First-principles data

θ-CuAl2 (101)[010] symmetric tilt grain boundary with Ni replacing Al, solute coverage 1.08 atoms/nm²
functional: PBEsol
remark: not checked against measurements; a lower structure of the clean boundary exists
segregation energy at the most favourable site relative to the corresponding bulk CuAl2 site, negative if bound: -0.87 eV